Calculated properties

r2SCAN run on amorphous InGaZnO4 of low density (5.24 g/cm³), Zn atom (bonded to 5 O; 3.54 Å from the defect) at interstitial H (charge -1; as H on metal; nearest metals Zn at 1.6 Å, Zn at 1.7 Å, Ga at 2.7 Å, Zn at 3.1 Å and In at 3.1 Å) (remark: such values missed their lab check; a learned potential made the glass; usually not the lowest form at this charge) finished: ⁶⁷Zn quadrupole coupling constant (C_Q) = -21.1 MHz, η_Q = 0.74